tetragonal NbAs in I4₁md, no. 109, unsupported (100) film with a thickness of 0.69 nm, made, 4 atomic layers thick, top surface covered by an ordered chlorine overlayer at 2.4 atoms nm⁻² by r2SCAN (remark: not checked against measurements) -> chlorine adsorption energy ΔE_ads per adatom (referenced to ½ Cl₂, negative if favorable, without zero-point correction) -3.98 eV
Cu_5 cluster on α-cristobalite SiO₂(101) (2.4 OSiMe3/nm², 2.4 OH/nm²), lowest-energy geometry found, no chemical reaction with the support by PBEsol (remark: the same calculation in r2SCAN+rVV10 missed its lab check; may include a change of the surface itself; an atom lies within the surface; rests on an intact structure that is metastable against reacting with the surface) -> binding energy relative to separate adsorbed clusters of 3 and 2 atoms (positive if bound) 1.65 eV
wurtzite GaN in P6₃mc, no. 186, pair made of Ga-site Cd and Ga-site Sn (Cd_Ga–Sn_Ga), charge +1, spin 1/2, about Cs symmetry, nucleus: Cd with 4 N at 2.13 to 2.25 Å, part of the defect, 2.25 Å from the atom with the most spin by PBEsol on HSE06 geometries (remark: the isotropic part lacks core polarization) -> ¹¹¹Cd isotropic hyperfine coupling constant 134 MHz, axial hyperfine parameter b of ¹¹¹Cd (defined by A∥ = a + 2b) -28.7 MHz
ZrO₂ + 6.25 at.% Ce (cation basis), orthorhombic Pbca, antipolar, epitaxially strained to the (001) plane of the polar phase at +2% biaxial strain, in its own lowest-energy orientation, single Zr₃₀Ce₂O₆₄ SQS by r2SCAN (remark: not checked against measurements) -> min(apc, bpc, cpc) 4.991 Å, intermediate-length cell edge in the pseudocubic setting 5.200 Å, max(apc, bpc, cpc) 5.411 Å
amorphous indium gallium zinc oxide with an atomic ratio of In:Ga:Zn = 5:1:6, Zn atom (neighbours O at 1.91, 1.95 and 2.04 Å; H at 1.60 Å; nearest metal In at 2.86 Å; 1.6 Å from the defect) at an O vacancy holding one H (charge -1; as H on metal; the missing O was bonded to 3 In and 1 Zn; nearest metals Zn at 1.7 Å, In at 1.9 Å, In at 2.7 Å, Zn at 3.1 Å and In at 3.2 Å) by LAK ΔSCF on r2SCAN geometries (remark: not checked against measurements; a learned potential made the glass; metals trap two of the electrons, and in HSE06 such forms are almost never as stable as charge +1; without the cell's charged background, about 0.2 eV higher per unit of positive charge) -> Zn 2p chemical shift in binding energy, referenced to the average of all Zn sites in the defect-free film 0.42 eV
one Ne atom on free-standing pristine monolayer InSe by RPBE-D3(0) on r2SCAN+rVV10 geometries (remark: r2SCAN+rVV10 missed its lab check on the few such cases measured) -> adsorption energy at the physisorption minimum (negative for binding) -0.025 eV, energy of the local minimum inside the opening referenced to the gas-phase species 1.05 eV
bare a-InGaZnO₄ surface, N atom (in C8H24N4Ta; bonded to 2 C and Ta, and to Ga of the surface) of the adsorbed product of the step Ta(NMe2)5 → Ta(NMe2)4* + NMe2*, adsorption density 0.86 nm⁻² by PBEsol ΔSCF on r2SCAN+rVV10 geometries (remark: not checked against measurements; one small patch, and a learned potential made the glass; the product may have lower forms) -> N 1s core-level shift vs. N bonded to 2 C and Ta in gas-phase Ta(NMe2)5, averaged over 5 such atoms 1.34 eV
amorphous indium gallium zinc oxide with an atomic ratio of In:Ga:Zn = 1:2:1, In atom (bonded to 6 O at 2.14 to 2.29 Å), sample 7, generated by quenching, no defect introduced by HSE06 on r2SCAN geometries (remark: such values missed their lab check, which had only other elements; a learned potential made the glass) -> ¹¹⁵In C_Q -149 MHz
amorphous Ga-Zn oxide (Ga:Zn = 2:1), Zn atom (bonded to 3 O; to 4 O without the defect; 2.38 Å from the defect) at an O vacancy (charge 0; the missing O was bonded to 2 Ga and 1 Zn; nearest metals Ga at 1.5 Å, Ga at 1.6 Å, Zn at 2.4 Å, Zn at 3.1 Å and Ga at 3.2 Å) by LAK on r2SCAN geometries (remark: such values missed their lab check; a learned potential made the glass) -> ⁶⁷Zn C_Q 56.8 MHz
rutile (TiO₂), Ti-site Tc (Tc_Ti), charge +2, spin 1/2, about C2 symmetry, nucleus: Ti with 6 O at 1.87 to 2.04 Å, 3.04 Å from the atom with the most spin, mean of 2 alike by PBEsol on HSE06 geometries (remark: not checked against measurements) -> nuclear quadrupole coupling constant CQ of ⁴⁷Ti -14.0 MHz
unsupported 8-cation-layer Hf₀.₅Zr₀.₅O₂ (100) slab cleaved from the tetragonal P42/nmc phase, indices defined for lattice constants 3.6, 3.6, 5.2 Å, hafnium and zirconium occupying alternate planes, nothing adsorbed by HSE06 on r2SCAN+rVV10 geometries (remark: not checked against measurements; it may have no barrier to the lower form; only metastable; the k-mesh can miss a band edge) -> electron affinity averaged over both surfaces 2.21 eV
a bilayer of ZrSSe (S-Zr-Se from the bottom) on GaSe midway between AbbA BcA and AbbA CaB stacking, sites lettered from the bottom, anions in capitals, strained to a common lattice by optB86b-vdW (remark: not checked against measurements; sensitive to the choice of valence shells) -> E_rel vs. AbbA BcA stacking 20.07 meV per unit cell, interlayer distance between facing atomic planes 3.203 Å
Li/Ta co-doped rocksalt AlN with 8.33% Li and 8.33% Ta on the cation sites, zero external stress, random alloy modelled by one Al₄₀Li₄Ta₄N₄₈ SQS by LDA (remark: the same calculation in HSE06 missed its lab check) -> calculated E_gap (counting any defect levels) 1.16 eV
gaseous Sc(OAc)3⁻, doublet, anion of: tris(acetato)scandium by ωB97X-D3(BJ) (remark: the ion is at best metastable) -> shortest Sc–O bond length (central atom to ligand) 1.978 Å, center-to-ligand d_max(Sc–O) 2.287 Å, minimum bond angle θ(O–Sc–O) 59 deg, largest O–Sc–O bond angle 161 deg
glassy As₂Se₃, one H2O molecule by transition-state theory on r2SCAN+rVV10 (remark: not checked against measurements; a learned potential made the glass; uncertain by an order of magnitude or more; a real film may be far more permeable; in some cells one of the path's saddles is unconfirmed, so the barrier may be too low, or a lower path may be missing) -> log10 of the permeability coefficient in mol/(m·s·Pa) at infinite dilution and 200 °C, median over 5 simulation cells -18.9, log10 of the permeability coefficient in mol/(m·s·Pa) at infinite dilution and 400 °C, median over 5 simulation cells -17.8
H-Ge(110) surface with each top Ge atom singly terminated, etch step (*Ge)(*GeH)GeF2 + HF(g) + H2O(g) → (*GeH)GeF3 + *GeH + H2O(g) (HF breaking the Ge-Ge back bond, with H2O as the proton's relay; once the site has reacted with 1 HF), simulation cell of 1.36 nm² by RPBE//r2SCAN+rVV10 (remark: not checked against measurements; other bonds change too) -> reaction energy from separated reactants to separated products 0.56 eV, final-state energy relative to the separated reactants (products still adsorbed) 0.50 eV
interstitial-type O defect near the boundary of non-crystalline HfO₂ on non-crystalline InGaZnO₄, distance to interface 2 = 4.5 Å, in a-InGaZnO₄, CN(O) = 2 at q = +2, CN(In) = 1 and CN(Zn) = 2 at q = -2 by HSE06 (remark: one site in one model; the glass itself may hold the carrier; not converged with the cell's size; this method missed its lab check) -> +2/+1 trap level above the valence band edge of amorphous InGaZnO₄ 0.62 eV, Ec − E(+2/+1), amorphous InGaZnO₄ 2.01 eV, +2/+1 trap level above the valence band edge of amorphous HfO₂ 0.07 eV, Ec − E(+2/+1), amorphous HfO₂ 5.49 eV
reaction Si3H8* → SiH3SiH2* + SiH3* on Si-terminated IrSi(011) (axes b < a < c) precovered with 8.9 Cl per nm², in-plane cell area 1.57 nm² by harmonic transition-state theory on RPBE//rev-vdW-DF2 (remark: only an estimate, as no saddle converged) -> log10 of the reverse reaction rate per site in s⁻¹ at unit coverages and 300 °C -11.2, log10 of the reactive sticking coefficient at 300 °C, neglecting site blocking by the layer -29.5
hydroxylated h-La₂O₃(0001) with 10.0 OH nm⁻², surface O atom (bonded to 2 La, and to Ti of the adsorbate; 0.1 Å below the adsorbate-free surface's top heavy atom) beside the adsorbed product of the step O-H* + Ti(NMe2)4 → O-Ti(NMe2)3* + HNMe2, adsorption density 0.83 nm⁻² by r2SCAN ΔSCF on r2SCAN+rVV10 geometries (remark: its lab check passed, but had no case like this; one of several forms of this termination; the surface is metastable, as it has a lower form; the product may have lower forms; a little less sure, as it converged slowly) -> EB(O 1s) (adsorbate-free surface E_vac = 0, calibrated to one experimental line) 532.88 eV
a-GaZnO (Ga:Zn = 1:5), O atom (bonded to 4 Zn; to 5 Zn without the defect; 3.16 Å from the defect) at an O vacancy (charge +2; the missing O was bonded to 1 Ga and 2 Zn; nearest metals Ga at 2.4 Å, Zn at 2.7 Å, Zn at 2.7 Å, Zn at 2.7 Å and Zn at 2.8 Å) by r2SCAN (remark: such values missed their lab check; a learned potential made the glass) -> oxygen-17 quadrupolar coupling C_Q 4.61 MHz, asymmetry parameter η of the electric field gradient tensor 0.63
aqueous [V(H₂PO₄)(H₂O)₅]²⁺ ion, octahedral, triplet, ligand bound by 1 phosphoryl O, protonated at phosphoryl O ×2; ligand, in any protonation state: phosphate by B3LYP-D4/C-PCM with no outer waters -> highest harmonic vibrational frequency 3803 cm-1
monoclinic ZrO2 in P21/c, Hf on Zr's site next to N on O's site, charge 0, spin 1/2, on the O site with 3 Zr at a mean 2.09 Å, about C1 symmetry, nucleus: Hf with 6 O at 2.04 to 2.24 Å and 1 N at 2.11 Å, part of the defect, 2.11 Å from the atom with the most spin by r2SCAN on HSE06 geometries (remark: this charge is never the stable one) -> ∫(ρ↑ − ρ↓) dV over the atom's Voronoi cell -0.005 electrons
scandium-doped ZrO₂ in the polar Pca2_1 phase, Sc on 12.5% of cation sites with compensating V_O on 3.12% of O sites, (001) thin film under -2% biaxial strain, one quasirandom Zr₂₈Sc₄O₆₂ supercell by r2SCAN (remark: not checked against measurements; the polar phase is strongly distorted; linear only in small fields) -> mean static relative permittivity at constant strain 31.9, film k value (static, out-of-plane, fixed strain) 47.9, clamped static relative permittivity along a (long axis) 21.6, κ along b (static, fixed strain) 26.3, εc at fixed strain (static, polar axis) 47.9
gaseous Si2H3, name: disilenyl radical by G0W0@ωB97X-D3(BJ)//ωB97X-D3(BJ) (remark: not checked against measurements) -> BE of occupied level 7 (levels counted from the highest, degeneracies grouped) 15.7 eV, BE of occupied level 8 (levels counted from the highest, degeneracies grouped) 17.8 eV, BE of occupied level 9 (levels counted from the highest, degeneracies grouped) 18.3 eV
cubic Pt in Fm3̄m, no. 225, P at an interstitial site (Pᵢ), at 1 bar P2, assuming no compound formation by r2SCAN+rVV10 on rescaled r2SCAN geometries (remark: not checked against measurements; run without spin, though r2SCAN would give the crystal moments; beyond the dilute limit, so only a formal value) -> base-10 logarithm of the solid solubility of phosphorus at 100 °C in atoms per matrix atom 1.2, base-10 logarithm of the solid solubility of phosphorus at 400 °C in atoms per matrix atom -1.6
amorphous In-Ga-Zn oxide (In:Ga:Zn = 10:1:1), Zn atom (neighbours O at 1.90, 1.94, 2.02, 2.19 and 2.23 Å; nearest metal In at 2.93 Å), defect-free, quenched sample 5 by LAK ΔSCF on r2SCAN geometries (remark: not checked against measurements; a learned potential made the glass) -> Zn 2p chemical shift in binding energy, referenced to the average of all Zn sites in the defect-free film -0.39 eV
h-BN, pair made of antisite N on the B sublattice and H at an interstitial site (N_B–Hᵢ), at the measured lattice, charge 0, spin 1/2, about Cs symmetry, nucleus: B with 3 N at 1.42 to 1.46 Å, 2.92 Å from the atom with the most spin, mean of 2 alike by HSE06 -> nuclear quadrupole coupling constant of ¹¹B 3.75 MHz, ηQ 0.07, ∫(ρ↑ − ρ↓) dV over the atom's Voronoi cell 0.005 electrons, net p-electron spin within the atom's projector augmented-wave sphere 0.003 electrons
(100)-oriented Si₀.₅Ge₀.₅ with a 2×1 surface whose dimer atoms each carry one H, etch step (*Ge)(*Si)(*SiH)GeH + H2O(g) → (*Si)(*SiH)GeH(OH) + *GeH (H2O breaking the Ge-Ge back bond), Ge centre, starting bond lengths Ge–H 1.54 Å, Ge–Si 2.40 Å, Ge–Si 2.46 Å, Ge–Ge 2.44 Å, 2.44 Å bond cleaved, surface area per cell 1.22 nm² by rev-vdW-DF2//r2SCAN+rVV10 (remark: r2SCAN+rVV10 missed its lab check on barriers; one random arrangement of the alloy) -> activation energy Ea with respect to the adsorbed reactant state 1.69 eV, transition-state energy relative to the separated reactants 1.47 eV, Ea,rev 0.62 eV, ΔE‡_overall (maximum of Ej − Ei with state j after state i) 1.69 eV
O vacancy near the a-Al₂O₃/SnO(001) interface, 2.7 Å into the amorphous Al2O3 from interface 1, total charge +1, reaction: H in the O vacancy → the vacancy + H on a nearby anion by HISS (remark: one path at one site in one model; an end point may not be fully relaxed; the products have a lower arrangement; not checked against measurements) -> Ea,rev 0.12 eV, energy of reaction (final minus initial state) 2.33 eV
oxygen vacancy near the a-Al₂O₃/a-SiO₂ interface, at a depth of 4.7 Å in amorphous SiO₂ from interface 1, 2-fold coordinated by Si, EF = E_VBM of a-Al₂O₃, relative to molecular O₂ by r2SCAN (remark: one site in one model; its rebonding leaves an atom further out short of a bond; not checked against measurements) -> E_form(q = +2) 2.80 eV
diffusion of the pair of substitutional Si and a vacancy on Ni sites along the Σ9 (221)[1-10] symmetric tilt grain boundary in CsCl-type NiAl by PBEsol (remark: not checked against measurements; a path might leave an antisite behind; a lower path may exist) -> migration barrier along [11̄0] 2.32 eV, migration barrier along [114̄] 2.78 eV
YAG (Al₅Y₃O₁₂) in Ia3̄d, no. 230, O-site Se (Se_O) by G0W0 from r2SCAN + r2SCAN relaxation energies (remark: an unsure finite-size correction; the host's gap may be too narrow; not converged with the cell's size; not checked against measurements) -> (2+/4+) level relative to the valence band maximum 2.17 eV